We ran r2SCAN+rVV10 on Re single atom on pristine InSe monolayer, free-standing (where it lands) (remark: the spin state depends on the k-mesh) and found that its Hirshfeld moment on Re is 4.92 μ_B and its net spin moment is 5 μ_B.